DFT results

Q: What does r²SCAN give for the N_O-H complex near the amorphous Al2O3/bixbyite In2O3(001) interface (2.5 Å into the bixbyite In2O3 from interface 1) (remark: one site in one model; a metastable level in HSE06; the passivant doesn't stay bonded at the defect; includes a wider rearrangement of the stack; an unsure charge correction; its depth differs with its charge; the same calculation in HSE06 missed its lab check)?
A: The +5/+4 ionization level above the VBM of bixbyite In2O3 is 1.44 eV.